Simulation summary

pristine W(110), Mo(CO)6 adsorbed on a full inhibitor layer of trimethoxy(propyl)silane (bound by Si(nPr)(OMe)3 → SiC5H13O2* + CH2O* + ½ H2; 2.0 per nm²), cell footprint 1.48 nm² by r2SCAN+rVV10 => closest O···H contact, O of the molecule to H of an inhibitor 2.49 Å, z(Mo, precursor) − z(top heavy atom, undisturbed layer) 0.8 Å, sum of the Bader net atomic charges over the adsorbed molecule -0.08 e
amorphous SiO<sub>2</sub> with 4.1 OH/nm², Mo(CO)6 adsorbed on a full inhibitor layer of butyl(dimethylamino)dimethylsilane (bound by SiMe2(nBu)(NMe2) + H* → SiC6H15* + C2H7N; 2.1 per nm²), less one molecule per cell,, cell footprint 1.45 nm² by r2SCAN+rVV10 (remark: one patch of a glass that a learned potential made; the slab has a lower form) => closest O···H contact, O of the molecule to H of an inhibitor 2.49 Å, z(Mo, precursor) − z(top heavy atom, undisturbed layer) -1.3 Å, sum of the Bader net atomic charges over the adsorbed molecule -0.03 e